Relaxed structures from a DFT study of InAs (F-43m); in biaxial tension in (111)

They can include metastable forms, forms that only their symmetry keeps from distorting, and reference structures, such as a clean host or a free molecule. Many lattices were held, and may come from another functional.

The crystal (InAs), relaxed in r2SCAN with its biaxial tensile strain held at 0.8% and its other strains free:
{"group": "R3m", "cell": {"a": 4.355, "c": 10.533}, "sites": [["As", "3a", 0, 0, 0.2507], ["In", "3a", 0, 0, 0.9993]]}

The crystal (InAs), relaxed in r2SCAN with its biaxial tensile strain held at 2% and its other strains free:
{"group": "R3m", "cell": {"a": 4.407, "c": 10.462}, "sites": [["As", "3a", 0, 0, 0.2516], ["In", "3a", 0, 0, 0.9984]]}

The crystal (InAs), relaxed in r2SCAN with its biaxial tensile strain held at 4% and its other strains free:
{"group": "R3m", "cell": {"a": 4.493, "c": 10.353}, "sites": [["As", "3a", 0, 0, 0.253], ["In", "3a", 0, 0, 0.997]]}

The crystal (InAs), relaxed in r2SCAN with its biaxial tensile strain held at 6% and its other strains free:
{"group": "R3m", "cell": {"a": 4.58, "c": 10.249}, "sites": [["As", "3a", 0, 0, 0.2544], ["In", "3a", 0, 0, 0.9956]]}

The crystal (InAs), relaxed in r2SCAN with its biaxial tensile strain held at 8% and its other strains free:
{"group": "R3m", "cell": {"a": 4.666, "c": 10.151}, "sites": [["As", "3a", 0, 0, 0.2556], ["In", "3a", 0, 0, 0.9944]]}

The crystal (InAs), relaxed in r2SCAN with its biaxial tensile strain held at 10% and its other strains free:
{"group": "R3m", "cell": {"a": 4.752, "c": 10.058}, "sites": [["As", "3a", 0, 0, 0.2568], ["In", "3a", 0, 0, 0.9932]]}

The crystal (InAs), relaxed in r2SCAN with its biaxial tensile strain held at 12% and its other strains free:
{"group": "R3m", "cell": {"a": 4.839, "c": 9.972}, "sites": [["As", "3a", 0, 0, 0.2578], ["In", "3a", 0, 0, 0.9922]]}

The crystal (InAs), relaxed in r2SCAN with its biaxial tensile strain held at 14% and its other strains free:
{"group": "R3m", "cell": {"a": 4.925, "c": 9.891}, "sites": [["As", "3a", 0, 0, 0.2588], ["In", "3a", 0, 0, 0.9912]]}

The crystal (InAs), relaxed in r2SCAN with its biaxial tensile strain held at 16% and its other strains free:
{"group": "R3m", "cell": {"a": 5.012, "c": 9.807}, "sites": [["As", "3a", 0, 0, 0.2598], ["In", "3a", 0, 0, 0.9902]]}

The crystal (InAs), relaxed in r2SCAN with its biaxial tensile strain held at 18% and its other strains free:
{"group": "R3m", "cell": {"a": 5.098, "c": 9.728}, "sites": [["As", "3a", 0, 0, 0.2607], ["In", "3a", 0, 0, 0.9893]]}

The crystal (InAs), relaxed in r2SCAN with its biaxial tensile strain held at 22% and its other strains free:
{"group": "R3m", "cell": {"a": 5.271, "c": 9.606}, "sites": [["As", "3a", 0, 0, 0.2618], ["In", "3a", 0, 0, 0.9882]]}

The crystal (InAs), relaxed in r2SCAN with its biaxial tensile strain held at 24% and its other strains free:
{"group": "R3m", "cell": {"a": 5.357, "c": 9.542}, "sites": [["As", "3a", 0, 0, 0.2624], ["In", "3a", 0, 0, 0.9876]]}

The crystal (InAs), relaxed in r2SCAN with its biaxial tensile strain held at 26% and its other strains free:
{"group": "R3m", "cell": {"a": 5.444, "c": 9.465}, "sites": [["As", "3a", 0, 0, 0.2633], ["In", "3a", 0, 0, 0.9867]]}

The crystal (InAs), relaxed in r2SCAN with its biaxial tensile strain held at 20% and its other strains free:
{"group": "R3m", "cell": {"a": 5.185, "c": 9.669}, "sites": [["As", "3a", 0, 0, 0.2612], ["In", "3a", 0, 0, 0.9888]]}

The crystal (InAs), relaxed in PBEsol with its biaxial tensile strain held at 0.8% and its other strains free:
{"group": "R3m", "cell": {"a": 4.338, "c": 10.491}, "sites": [["As", "3a", 0, 0, 0.2507], ["In", "3a", 0, 0, 0.9993]]}

The crystal (InAs), relaxed in PBEsol with its biaxial tensile strain held at 2% and its other strains free:
{"group": "R3m", "cell": {"a": 4.39, "c": 10.413}, "sites": [["As", "3a", 0, 0, 0.2518], ["In", "3a", 0, 0, 0.9982]]}

The crystal (InAs), relaxed in PBEsol with its biaxial tensile strain held at 4% and its other strains free:
{"group": "R3m", "cell": {"a": 4.476, "c": 10.298}, "sites": [["As", "3a", 0, 0, 0.2533], ["In", "3a", 0, 0, 0.9967]]}

The crystal (InAs), relaxed in PBEsol with its biaxial tensile strain held at 6% and its other strains free:
{"group": "R3m", "cell": {"a": 4.562, "c": 10.19}, "sites": [["As", "3a", 0, 0, 0.2547], ["In", "3a", 0, 0, 0.9953]]}

The crystal (InAs), relaxed in PBEsol with its biaxial tensile strain held at 8% and its other strains free:
{"group": "R3m", "cell": {"a": 4.648, "c": 10.079}, "sites": [["As", "3a", 0, 0, 0.2562], ["In", "3a", 0, 0, 0.9938]]}

The crystal (InAs), relaxed in PBEsol with its biaxial tensile strain held at 10% and its other strains free:
{"group": "R3m", "cell": {"a": 4.734, "c": 9.975}, "sites": [["As", "3a", 0, 0, 0.2576], ["In", "3a", 0, 0, 0.9924]]}

The crystal (InAs), relaxed in PBEsol with its biaxial tensile strain held at 12% and its other strains free:
{"group": "R3m", "cell": {"a": 4.82, "c": 9.869}, "sites": [["As", "3a", 0, 0, 0.259], ["In", "3a", 0, 0, 0.991]]}

The crystal (InAs), relaxed in PBEsol with its biaxial tensile strain held at 14% and its other strains free:
{"group": "R3m", "cell": {"a": 4.906, "c": 9.774}, "sites": [["As", "3a", 0, 0, 0.2602], ["In", "3a", 0, 0, 0.9898]]}

The crystal (InAs), relaxed in PBEsol with its biaxial tensile strain held at 16% and its other strains free:
{"group": "R3m", "cell": {"a": 4.992, "c": 9.696}, "sites": [["As", "3a", 0, 0, 0.2611], ["In", "3a", 0, 0, 0.9889]]}

The crystal (InAs), relaxed in PBEsol with its biaxial tensile strain held at 18% and its other strains free:
{"group": "R3m", "cell": {"a": 5.078, "c": 9.624}, "sites": [["As", "3a", 0, 0, 0.2619], ["In", "3a", 0, 0, 0.9881]]}

The crystal (InAs), relaxed in PBEsol with its biaxial tensile strain held at 22% and its other strains free:
{"group": "R3m", "cell": {"a": 5.251, "c": 9.462}, "sites": [["As", "3a", 0, 0, 0.2638], ["In", "3a", 0, 0, 0.9862]]}

The crystal (InAs), relaxed in PBEsol with its biaxial tensile strain held at 24% and its other strains free:
{"group": "R3m", "cell": {"a": 5.337, "c": 9.367}, "sites": [["As", "3a", 0, 0, 0.2649], ["In", "3a", 0, 0, 0.9851]]}

The crystal (InAs), relaxed in PBEsol with its biaxial tensile strain held at 26% and its other strains free:
{"group": "R3m", "cell": {"a": 5.423, "c": 9.264}, "sites": [["As", "3a", 0, 0, 0.2662], ["In", "3a", 0, 0, 0.9838]]}

The crystal (InAs), relaxed in PBEsol with its biaxial tensile strain held at 20% and its other strains free:
{"group": "R3m", "cell": {"a": 5.165, "c": 9.529}, "sites": [["As", "3a", 0, 0, 0.2631], ["In", "3a", 0, 0, 0.9869]]}

The crystal (InAs), relaxed in RPBE with its biaxial tensile strain held at 0.8% and its other strains free:
{"group": "R3m", "cell": {"a": 4.458, "c": 10.79}, "sites": [["As", "3a", 0, 0, 0.2506], ["In", "3a", 0, 0, 0.9994]]}

The crystal (InAs), relaxed in RPBE with its biaxial tensile strain held at 2% and its other strains free:
{"group": "R3m", "cell": {"a": 4.511, "c": 10.725}, "sites": [["As", "3a", 0, 0, 0.2514], ["In", "3a", 0, 0, 0.9986]]}

The crystal (InAs), relaxed in RPBE with its biaxial tensile strain held at 4% and its other strains free:
{"group": "R3m", "cell": {"a": 4.6, "c": 10.631}, "sites": [["As", "3a", 0, 0, 0.2526], ["In", "3a", 0, 0, 0.9974]]}

The crystal (InAs), relaxed in RPBE with its biaxial tensile strain held at 6% and its other strains free:
{"group": "R3m", "cell": {"a": 4.688, "c": 10.539}, "sites": [["As", "3a", 0, 0, 0.2536], ["In", "3a", 0, 0, 0.9964]]}

The crystal (InAs), relaxed in RPBE with its biaxial tensile strain held at 8% and its other strains free:
{"group": "R3m", "cell": {"a": 4.777, "c": 10.454}, "sites": [["As", "3a", 0, 0, 0.2547], ["In", "3a", 0, 0, 0.9953]]}

The crystal (InAs), relaxed in RPBE with its biaxial tensile strain held at 10% and its other strains free:
{"group": "R3m", "cell": {"a": 4.865, "c": 10.375}, "sites": [["As", "3a", 0, 0, 0.2556], ["In", "3a", 0, 0, 0.9944]]}

The crystal (InAs), relaxed in RPBE with its biaxial tensile strain held at 12% and its other strains free:
{"group": "R3m", "cell": {"a": 4.954, "c": 10.301}, "sites": [["As", "3a", 0, 0, 0.2565], ["In", "3a", 0, 0, 0.9935]]}

The crystal (InAs), relaxed in RPBE with its biaxial tensile strain held at 14% and its other strains free:
{"group": "R3m", "cell": {"a": 5.042, "c": 10.229}, "sites": [["As", "3a", 0, 0, 0.2573], ["In", "3a", 0, 0, 0.9927]]}

The crystal (InAs), relaxed in RPBE with its biaxial tensile strain held at 16% and its other strains free:
{"group": "R3m", "cell": {"a": 5.131, "c": 10.163}, "sites": [["As", "3a", 0, 0, 0.258], ["In", "3a", 0, 0, 0.992]]}

The crystal (InAs), relaxed in RPBE with its biaxial tensile strain held at 18% and its other strains free:
{"group": "R3m", "cell": {"a": 5.219, "c": 10.107}, "sites": [["As", "3a", 0, 0, 0.2585], ["In", "3a", 0, 0, 0.9915]]}

The crystal (InAs), relaxed in RPBE with its biaxial tensile strain held at 22% and its other strains free:
{"group": "R3m", "cell": {"a": 5.396, "c": 10.018}, "sites": [["As", "3a", 0, 0, 0.2592], ["In", "3a", 0, 0, 0.9908]]}

The crystal (InAs), relaxed in RPBE with its biaxial tensile strain held at 24% and its other strains free:
{"group": "R3m", "cell": {"a": 5.485, "c": 9.965}, "sites": [["As", "3a", 0, 0, 0.2596], ["In", "3a", 0, 0, 0.9904]]}

The crystal (InAs), relaxed in RPBE with its biaxial tensile strain held at 20% and its other strains free:
{"group": "R3m", "cell": {"a": 5.308, "c": 10.058}, "sites": [["As", "3a", 0, 0, 0.2589], ["In", "3a", 0, 0, 0.9911]]}
